Q: What does HSE06 give for an unsaturated bond on a Ga atom bonded to three As atoms, close to the interface of HfO2 on GaAs(110) (1.0 Å into the GaAs from interface 1, the upper (110) face of GaAs against HfO2, total charge 0, reaction: Ga• + H2 → Ga-H + H) (remark: one path at one site in one model; the H2 is bound to the site; the released atom ends up bonded, not free; an end point may not be fully relaxed; the products have a lower arrangement; not checked against measurements)?
A: The reverse barrier is 0.44 eV and the reaction energy (final less initial state) is 0.30 eV.

Q: What does HSE06 give for an O vacancy near an interface of the HfO2/SiO2/Si(001) stack (1.1 Å into the amorphous HfO2 from interface 2, the first interface of SiO2 with HfO2, total charge 0, reaction: the O vacancy + H2 → 2 H on its cations) (remark: one path at one site in one model; the H2 is bound to the site; a doubtful saddle; no saddle lies above both ends; not checked against measurements)?
A: The reverse barrier is 2.48 eV.

Task: estimate the ωB97X-D3(BJ) result for gaseous BaCl2 (name: barium dichloride).
Answer: Ba-Cl distance (center to ligand) 2.706 Å and Cl-Ba-Cl angle 130 degrees

Q: What does rev-vdW-DF2 give for N(CH3)2 adlayer/C49-TiSi2(021) (Si-terminated, a < c < b) (lateral cell area: 1.36 nm²)?
A: The work function (0.7 per nm²) is 4.46 eV, the mean Bader charge per adsorbate (0.7 per nm²) is -0.75 e, the work function (1.5 per nm²) is 4.03 eV, the mean Bader charge per adsorbate (1.5 per nm²) is -0.76 e, the work function (2.2 per nm²) is 3.82 eV and the mean Bader charge per adsorbate (2.2 per nm²) is -0.75 e.

Task: estimate the r2SCAN-D4//ωB97X-D3(BJ) result for the gas-phase dissociative electron attachment e⁻ + SiMe2(nBu) → SiMe(nBu)⁻ + CH3 (remark: not checked against measurements).
Answer: thermochemical threshold energy at 0 K 2.10 eV

Q: What does LDA give for La- and Nb-codoped o-ZrO2 (Pca2₁), La at 3.12% and Nb at 3.12% of the cation sublattice (fully relaxed (zero stress), one Zr30LaNbO64 SQS realization, single ferroelectric domain, Voigt axes 1 ∥ long lattice vector and 3 ∥ P counted from fluorite) (remark: not checked against measurements)?
A: The piezoelectric constant e33 is -1.94 C/m², the piezoelectric constant e31 is -1.41 C/m², the piezoelectric constant e32 is -1.73 C/m², the piezoelectric constant e15 is -0.19 C/m² and the piezoelectric constant e24 is 0.82 C/m².

Q: What does PBEsol at r2SCAN's lattice give for germanium incorporated on the silicon sublattice adjacent to carbon incorporated on the silicon sublattice in β-Si3N4 (charge +1, C1 symmetry, local vibrational mode: the highest of 2)?
A: The harmonic wavenumber is 1272 cm-1.

Task: estimate the r2SCAN+rVV10 result for an O atom (bonded to S, and to Al of the surface) of intact adsorbed SO2 on bare NiAl(110) (coverage 1.08 per nm²).
Answer: bond length O-S 1.58 Å, bond length O-Al (to the surface) 1.83 Å and height above the adsorbate-free surface's top heavy atom 1.8 Å

Task: estimate the r²SCAN result for the fcc Cu Σ3(112)[1-10] symmetric tilt GB with Zn solute (areal solute density 1.6 atoms/nm²) (remark: this method missed its lab check).
Answer: segregation energy from its most stable site in bulk Cu (negative if bound) (most stable site) -0.07 eV

Task: estimate the r2SCAN+rVV10//rev-vdW-DF2 result for CN* on Si/Ti-terminated Ti5Si3(0001) (lateral cell area: 1.44 nm²) (remark: not checked against measurements; the surface itself rearranges; at best metastable in rev-vdW-DF2; run without spin, with rev-vdW-DF2's change with spin added; the program warned about an electronic state).
Answer: mean formation energy per adsorbate (9.7 per nm², against CH4(g), NH3(g) and H2(g)) 2.30 eV

Task: estimate the transition-state theory on r2SCAN+rVV10 result for one H2O molecule in methylated silica glass (SiCOH) with three Si atoms per methyl group (simulation cell Si30C10O55H30) (remark: not checked against measurements; the glass is a bond-switching model; uncertain by an order of magnitude or more; a real film may be far more permeable; in some cells one of the path's saddles is unconfirmed, so the barrier may be too low, or a lower path may be missing).
Answer: log10 of the permeability in mol/(m s Pa) (dilute gas, 200 °C, median over 5 cells) -15.3 and log10 of the permeability in mol/(m s Pa) (dilute gas, 400 °C, median over 5 cells) -15.1

Task: estimate the ωB97M-V//ωB97X-D3(BJ) result for the gas-phase dissociative electron attachment e⁻ + RuCpEt(CO) → RuCp(CO)⁻ + C2H5 (remark: not checked against measurements).
Answer: thermochemical threshold energy at 0 K 1.86 eV

Task: estimate the RPBE//rev-vdW-DF2 result for the reaction AlHCl* → AlCl* + H* on Ni(111) (remark: the saddle is mainly another motion than the bond's breaking).
Answer: activation barrier from the adsorbed reactant 0.08 eV

Q: What does transition-state theory on RPBE//r2SCAN+rVV10 give for the etch step *ReCl2 + *Cl → ReCl3(g) (the Re is an adatom, and takes Cl from the terrace) on Re(0001) with 1.0 Cl/nm² on the terrace (A = 1.05 nm² per surface cell) (remark: not checked against measurements; a higher saddle may lie on the way; the products lie above the transition state)?
A: The log10 of the rate constant of crossing the barrier in s⁻¹ (25 °C) is -1.3, the log10 of the rate constant of crossing the barrier in s⁻¹ (250 °C) is 4.9 and the log10 of the rate constant of crossing the barrier in s⁻¹ (600 °C) is 8.1.

Task: estimate the r2SCAN+rVV10 result for the reaction MoOCl4 → MoOCl3* + Cl* (dissociative adsorption) on Ru(0001) clean surface (lateral cell area of 1.01 nm²) (remark: other bonds change too).
Answer: zero-point correction to the reaction energy (from the separated reactants to the product) 0.00 eV

Task: estimate the r²SCAN result for O-deficient, Sc-doped monoclinic Hf0.5Zr0.5O2 (P21/c), 18.8% of cation sites holding Sc and 4.69% of O sites empty for charge neutrality (zero stress, one Hf13Zr13Sc6O61 special quasirandom structure (SQS)).
Answer: mean static permittivity (at fixed strain) 18.0, lowest principal static permittivity (at fixed strain) 15.9, middle principal static permittivity (at fixed strain) 18.5 and highest principal static permittivity (at fixed strain) 19.6

Task: estimate the r2SCAN+rVV10 result for the reaction Si-O + HBr → Si-Br + H-O of one molecule with one Si-O bond in amorphous organosilicate dielectric (SiCOH) averaging 0.67 methyl groups per silicon atom (simulated as Si27C18O45H54) (for one reaction site picked to give a low-energy product, where O joining 2 Si at 134° is displaced from Si bonded to 3 O and 1 C, breaking a 1.64 Å bond) (remark: this method missed its lab check on reaction energies; the glass is a bond-switching model).
Answer: free energy of reaction (each gas at 1 bar, 25 °C) 0.36 eV, free energy of reaction (each gas at 1 bar, 400 °C) 0.90 eV and free energy of reaction (each gas at 1 bar, 900 °C) 1.57 eV

Q: What does rev-vdW-DF2 give for the dissociation step *CH3C(C)NCCH → *CH3C(C)NC + *CH on the (100) facet of CoSi terminated by both Co and Si?
A: The C-C distance in the transition state (breaking bond) is 1.98 Å, the magnitude of the transition state's imaginary frequency (rigid slab) is 457 cm-1, the net Bader charge on the adsorbate in the transition state is -2.82 e and the zero-point correction to the forward barrier is -0.07 eV.

Task: estimate the ωB97M-V//ωB97X-D3(BJ) result for the gas-phase ion-pair formation e⁻ + Hf(OMe)4 → Hf(OMe)3⁺ + OCH3⁻ + e⁻ (remark: not checked against measurements).
Answer: thermochemical threshold energy at 0 K 9.56 eV

Task: estimate the PBEsol result for phosphorus incorporated on the aluminum sublattice in AlAs (neutral charge state) (remark: from a small supercell, whose images affect the defect strongly; the force constants are rough).
Answer: on-site force constant of P (in any direction) 7.5 eV/Å²

Task: estimate the HSE06 result for H_i near the Al2O3/4H-SiC(0001) interface (4.9 Å into the amorphous Al2O3 from interface 1, the Si face, (0001), of 4H-SiC against Al2O3, bonded to 1 O at charge +1, bonded to 2 Al at charge -1, Fermi level at the VBM of 4H-SiC, against H2 molecules) (remark: one site in one model; its depth differs with its charge; not checked against measurements).
Answer: formation energy (charge -1) 2.86 eV

Q: What does r2SCAN + T-matrix and Boltzmann transport give for indium incorporated on the beryllium sublattice in bromellite (BeO) (defects of charge -1 at 1×10²⁰ cm⁻³, no scattering by free electrons or holes, mean over crystal directions) (remark: this method missed its lab check on dopants that give free carriers)?
A: The lattice thermal conductivity at 300 K (with only the defect's mass change) is 184 W/(m K).

Task: estimate the PBE0-D3(BJ)//ωB97X-D3(BJ) result for the gas-phase dissociative ionization e⁻ + HfF4(NHMe2) → HfF3(NHMe2) + F⁺ + 2 e⁻ (remark: not checked against measurements).
Answer: thermochemical threshold energy at 0 K 24.28 eV

Task: estimate the LAK on r2SCAN geometries result for a Zn atom (bonded to 4 O; 2.49 Å from the defect) at interstitial H (charge +1; as a hydroxyl; nearest metals Ga at 2.5 Å, Zn at 2.5 Å, Ga at 2.7 Å, Ga at 3.4 Å and In at 3.4 Å) in InGaZnO4 (amorphous, quench rate = 270 K/ps) (remark: such values missed their lab check; a learned potential made the glass).
Answer: quadrupole coupling C_Q of ⁶⁷Zn -21.5 MHz